DFT-r2SCAN predicts that CeCo2P2 (I4/mmm) has a formation energy per atom of -1.02 eV/atom.